Calculated properties

Crystal  Symmetry  System  Theory  Remark  Result
reaction MoO2(acac)2* → MoO2(CH3C(O)CC(CH3)O)(acac)* + H* on Mo(110) precovered with 9.1 NH per nm²  -  1.75 nm² cell, acac: acetylacetonate  rev-vdW-DF2  the layer has a lower arrangement that the search missed; the layer rearranges into a higher form than its reference, and a lower one may exist  C-H bond length in the transition state (breaking bond) 1.60 Å; TS imaginary mode frequency with a frozen slab (absolute value) 1103 cm⁻¹; q_Bader(ads) at the TS -2.87 e; ZPE difference between transition state and initial state -0.15 eV
F + Hf(CH3O)4 → HF + Hf(CH3O)3(HCHO) (abstraction, gas phase)  -  -  ωB97X-D3(BJ)  -  R_C–H (reacting bond in reactant 1) 1.10 Å; Mayer bond order of the reacting C-H bond in the first reactant 0.98; net charge on the Hf atom in reactant 1 by Hirshfeld partitioning 0.88 e; C Hirshfeld charge (reaction site, first reactant) -0.03 e
thermal ALD of HfSi on Si-terminated HfSi(210) (axes b < c < a) from Hf(N(CH3)2)4, then SiH3Cl  -  doses: 10 Pa for 2 s then 100 Pa for 10 s, with 5 s purges  a mean-field microkinetic model on r²SCAN+rVV10//rev-vdW-DF2 (worse than guessing on published processes)  this model missed its lab check; growth from the precursor alone may be false; the model has no sink for the precursor's carbon, so any that stays limits growth; saturation is unsure, as dense layers rebuild the surface; no growth of HfSi, with solid SiC favoured; that may be false, as this functional puts deposition too far uphill; not yet steady  net Hf atom uptake per ALD cycle at 400 °C 0.0094 atoms/nm²; net Si atom uptake per ALD cycle at 400 °C 0.019 atoms/nm²
bare Cu(111) surface  -  surface Cu atom (bonded to 9 Cu, and to P of the adsorbate; 0.1 Å above the adsorbate-free surface's top heavy atom) beside intact adsorbed PF3, coverage 1.14 per nm²  r²SCAN+rVV10  -  d_min(Cu–Cu) 2.54 Å; upper end of the Cu–Cu bond-length range 2.55 Å; d(Cu–P_ads) 2.14 Å
bare a-Al2O3  -  one impact of a neutral 35 eV Ar atom, incident along the normal, on a line that passes 0.79 Å from O 0.6 Å below the top and 0.88 Å from Al 1.2 Å below the top, slab at 0 K  r²SCAN  not checked against measurements; one trajectory, not a mean; a learned potential made the glass  permanent energy change of the relaxed substrate and any sputtered or scattered species at rest, referenced to the unbombarded substrate and free projectile 1.77 eV
hafnium oxide  Pca2_1  complex formed by a substitutional tantalum impurity at the hafnium site and a substitutional lanthanum impurity at the hafnium site, charge +1, spin 1/2, about C1 symmetry, nucleus: Hf with 7 O at 2.03 to 2.28 Å, 4.0 Å from the atom with the most spin  r²SCAN on HSE06 geometries  a lower, rearranged state exists; the electron may be partly the host's own; the isotropic part lacks core polarization  isotropic hyperfine coupling constant of ¹⁷⁷Hf 10.7 MHz; ¹⁷⁷Hf anisotropic hyperfine parameter b (A∥ = a + 2b) 5.03 MHz
loss of one Cl atom from adsorbed SiCl3CH3 to the Co(0001) surface, leaving SiCl2CH3* and Cl*  -  -  r²SCAN+rVV10//rev-vdW-DF2  the same calculation in rev-vdW-DF2 missed its lab check; further bonds break past the saddle  activation barrier relative to the adsorbed reactant 0.70 eV; Ea,app (from the gas-phase reactant) 0.11 eV
calcium fluoride  Fm-3m  substitutional oxygen impurity at the fluorine site, net spin 1 μB at charge +2 and 0 μB at charge +1  HISS  such values missed their lab check  vertical emission energy for radiative capture of an electron by the defect in charge state +2 6.73 eV; E_opt (vertical), hole photoionization to the valence band from charge +2 3.87 eV
a-SiO2 with 4.1 F atoms/nm²  -  etch step (*O)SiF3 + CF2(g) → SiF3-CF2-*O (CF2 inserting into the Si-O back bond; once the site has reacted with 2 HF), at a site with one Si that starts bonded to F at 1.56, F at 1.57, F at 1.57 and O at 1.60 Å, whose 1.60 Å bond breaks, 1.45 nm² cell  HSE06-D3(BJ)//r²SCAN+rVV10 with a CCSD(T) cluster correction  not checked against measurements; one patch of a glass that a learned potential made; one site of one small amorphous model; the surface is metastable, as it has a lower form  initial-state adsorption energy Ead (negative for binding) -0.23 eV; reaction energy ΔEr (product relative to isolated reactants) -0.05 eV
the fcc Cu(111) / 4 atomic planes of rock-salt ZrN(001) / fcc Cu(111) junction  -  listed from the bottom up, matched at 15:8:15 surface cells, strained by up to 1.7%, close-packed rows parallel, the two leads aligned  r²SCAN  this method missed its lab check; an idealized interface  work of adhesion Wad between the bottom Cu layer and the ZrN 1.67 J m-2
amorphous InGaZnO4 with a surface OH density of 6.9 nm⁻²  -  band of the skeletal bend at C bonded to three C and N (mixed with the rock of CH3 bonded to C; the 2nd highest in wavenumber of 3 such; one mode per cell) at the reacting site before the step O-H* + O-SiH2(NHtBu)* → (O)2SiH2* + tBuNH2 (earlier: SiH2(NHtBu)2 binds at O-H and loses NHtBu as tBuNH2), 1.2 nm² cell  rev-vdW-DF2  not checked against measurements; one small patch, and a learned potential made the glass  IR band intensity per simulation cell (electric field along the surface normal) 0.0 km/mol
non-crystalline In-Ga oxide of metal composition In:Ga = 1:5  -  O atom (bonded to 3 Ga at 1.82 to 1.96 Å), defect-free, quenched sample 8  r²SCAN with semicore states  such values missed their lab check; a learned potential made the glass  ¹⁷O C_Q 6.21 MHz
cubic gallium phosphide  -  complex formed by a substitutional oxygen impurity at the phosphorus site and a substitutional magnesium impurity at the gallium site, charge 0, atom: O with 1 Mg at 2.10 Å and 3 Ga at 2.13 to 2.14 Å, part of the defect  r²SCAN  -  O Bader charge q (ground state) -1.29 e
H/Si(111) at 1 ML on top Si sites with 5.2 H atoms per nm² swapped for F  -  one impact of a neutral 25 eV Ar atom, incident along the normal, aimed at a point 0.1 Å from the highest Si atom, on a line that passes 0.10 Å from H 1.5 Å above the top and 0.10 Å from Si at the top, slab at 0 K  PBEsol on r²SCAN geometries  not checked against measurements; one trajectory, not a mean  permanent energy change of the relaxed substrate and any sputtered or scattered species at rest, referenced to the unbombarded substrate and free projectile 7.90 eV
loss of one H atom from adsorbed Pt(CH2CHCH2)2 to the Pt(111) surface, leaving Pt(CH2CHCH2)(CH2CHCH)* and H*  -  -  rev-vdW-DF2  this method puts whole depositions too far uphill  ΔrE for separately adsorbed species -0.02 eV
amorphous La2Si2O7  -  reaction Si-O + H2S → Si-SH + H-O of one molecule with one Si-O bond, at one 1.58 Å bond picked for a low product, with the attacked Si bonded to 4 O, and the leaving O to 1 Si and 2 La at angles of 103° and 147° to the bond  PBE0-D3(BJ) on r²SCAN+rVV10 geometries  a learned potential made the glass; the molecule falls apart with no barrier; the attacked bond doesn't fully break  computed Γ-point band gap of the product supercell 6.07 eV
transition state in the aqueous cleavage of the Ga-O bond of Ga(OH)2(H2O)-OSn(OH)3 (a cluster model of an oxide of In, Ga, Zn or Sn, such as IGZO or ITO) by acid hydrolysis with H3O⁺  -  3 further explicit waters, etchant at 1 mol/L, hydrolysis; at this point: Ga-O breaks and H transfer  ωB97M-V/SMD//B3LYP-D4  -  Ga-O Wiberg bond order (bond to the leaving group) 0.15; partial charge on the central Ga from IAO population analysis 1.34 e; q_IAO(leaving O) -0.86 e
boron nitride  F-43m  complex formed by a vacancy on the boron sublattice and a substitutional carbon impurity at the boron site, charge -1, spin 1/2, about Cs symmetry, nucleus: N with 3 B at 1.51 to 1.52 Å, with the most spin  DD-PBE0 on HSE06 geometries  -  ¹⁴N Fermi contact hyperfine constant 53.2 MHz; nitrogen-14 anisotropic hyperfine parameter (A∥ − a)/2 34.6 MHz; ¹⁴N nuclear quadrupole coupling constant 2.44 MHz; net unpaired spin inside the atomic Voronoi polyhedron 0.647 electrons
bare Al(111)  -  C atom (in C8H13Pt; bonded to 3 H and C) of the adsorbed product of the step Pt(MeCp)Me3 → Pt(MeCp)Me2* + Me*, coverage 0.91 per nm²  RPBE ΔSCF on r²SCAN+rVV10 geometries  not checked against measurements; the product may have lower forms; the hole is probably overscreened in this small cell; a charge-transfer final state, so the main line may lie higher  core-level C 1s binding-energy shift (relative to C bonded to 3 H and C in gaseous Pt(MeCp)Me3, after adding the adsorbate-free surface's work function) -1.13 eV
dissociation SiH4* → SiH3* + H* on the mixed Ni/Si-terminated NiSi(111) surface precovered with 1.9 dmap per nm²  -  1.54 nm² cell, dmap: 1-dimethylamino-2-propoxide  harmonic transition-state theory on RPBE//rev-vdW-DF2  the layer has a lower arrangement that the search missed  log10 of the unblocked reaction probability per gas-surface encounter at 300 °C (no blocking by the layer) -10.4
HBr adsorbed on fluorinated anatase TiO2(001), with 4.7 terminal F per nm²  -  coverage 0.78 per nm², intact  r²SCAN+rVV10  the real surface's reconstruction is left out  shortest Br-Ti bond length between adsorbate and surface 2.71 Å; length of the shortest Br-H···F H-bond, measured from the adsorbate H atom to the acceptor 1.54 Å; largest change in Br-H bond length on adsorption 0.075 Å
Sb on Ni's site in amorphous Ni60Nb40  -  mean over sites  RPBE on r²SCAN geometries  not checked against measurements; a learned potential made the glass; only 2 sites gave a value; sites were chosen for an easy hop of the host's atom  binding energy of the solute–V_Ni pair at neighbouring sites (positive = bound) 0.43 eV; migration energy for exchange with a neighbouring Ni vacancy 0.07 eV
non-crystalline Ga-Zn oxide of metal composition Ga:Zn = 1:1  -  Zn atom (neighbours O at 1.91, 2.00 and 2.05 Å; H at 1.62 Å; nearest metal Zn at 2.82 Å; 1.62 Å from the defect) at an O vacancy holding two H (charge 0; as two H on metals; the missing O was bonded to 2 Ga and 1 Zn; nearest metals Ga at 1.7 Å, Ga at 2.0 Å, Zn at 2.4 Å, Zn at 3.0 Å and Zn at 3.3 Å)  r²SCAN  not checked against measurements; a learned potential made the glass; with the core hole its sign may differ  initial-state Zn 1s core-level shift (CLS) from the mean Zn binding energy in the defect-free film 0.51 eV; initial-state ΔBE(Zn 1s) vs. the same atom without the defect 0.41 eV
gas-phase reaction Zn(C2H5)2 → ZnH(C2H5) + C2H4  -  -  ωB97M(2)//PBE0-D3(BJ)  the same calculation in ωB97M-V missed its lab check  reaction enthalpy ΔrH at T = 298 K 104.6 kJ mol⁻¹
Ge(110), with one H on each top Ge atom  -  etch step (*Ge)(*GeH)2GeH + NF2(g) → (*Ge)(*GeH)2Ge• + NHF2(g) (NF2• taking H), 1.36 nm² cell  rev-vdW-DF2//r²SCAN+rVV10  r2SCAN+rVV10 missed its lab check on barriers; semilocal DFT tends to lower or remove radicals' barriers  activation barrier relative to the adsorbed reactants 0.07 eV; ΔE‡ measured from the separated reactants -0.05 eV; activation energy of the reverse reaction starting from the adsorbed products 0.46 eV; overall energy barrier (largest increase from any state to a subsequent one, including desorption) 0.23 eV
gas-phase dissociation PH2(hmds)⁺ → PH2⁺ + hmds  -  hmds: bis(trimethylsilyl)amido  ωB97M-V//ωB97X-D3(BJ)  not checked against measurements  dissociation energy D_0 5.57 eV
Mn adatom on Nb(110)  -  -  PBEsol  the same calculation in r2SCAN+rVV10 missed its lab check on metal adatoms  adsorption energy relative to the free atom (negative = bound) -3.424 eV
La–Gd co-doped polar o-phase Hf0.5Zr0.5O2 (Pca2_1) with La on 3.12% and Gd on 3.12% of cation sites, compensated by vacancies on 1.56% of O sites  -  stress-free, one quasi-random Hf15Zr15LaGdO63 cell, lowest unconstrained path found for polarization reversal in 32 formula units  r²SCAN+rVV10  not checked against measurements  polarization switching barrier 40.3 meV per formula unit
Mn-substituted InGaZnO4 (R3m, 11.1% of the Zn sublattice, 1.4×10²¹ cm⁻³)  -  crystal with Ga and Zn in separate layers, periodic array of neutral dopants, at the undoped r2SCAN lattice, no spin-orbit coupling  r²SCAN  not checked against measurements  energy shift upon doping of the lowest majority-spin level of the split conduction band minimum -0.107 eV; spectral weight carried by the lowest component of the split majority-spin conduction band edge 16 %; shift of the second-lowest majority-spin component of the split CBM relative to the undoped CBM 0.033 eV; share of spectral weight in the second-lowest sublevel of the split CBM, majority spin 84 %
Te-doped AlAs (F-43m, 6.8×10²⁰ cm⁻³, 3.12% of As sites substituted)  -  periodic array of neutral dopants, at the undoped r2SCAN lattice, no spin-orbit coupling  HSE06 on r²SCAN geometries  not checked against measurements  root-mean-square matrix element for electron scattering by dopants, multiplied by the cell volume, at wavevector transfer 1.11 Å⁻¹ and 0.00 eV from the band edge 90 eV Å³
bare hexagonal La2O3(0001)  -  surface O atom (bonded to 3 La, and to Si of the adsorbate; 0.6 Å above the adsorbate-free surface's top heavy atom) beside reacted SiHCl3 (split into Cl2HSi (on La and O) and Cl (on La)), coverage 0.83 per nm²  r²SCAN ΔSCF on r²SCAN+rVV10 geometries  its lab check passed, but had no case like this; the substrate's O line converged slowly; other products may be lower  O 1s initial-state shift vs. the substrate line 1.64 eV
oxygen interstitial (O_i) in amorphous Ga2O3  -  -  HISS  a learned potential made the glass; not checked against measurements; a lower hop is often missed  standard deviation over sites of the lowest single-hop barrier (charge -2, the spare oxide ion moves on) 0.47 eV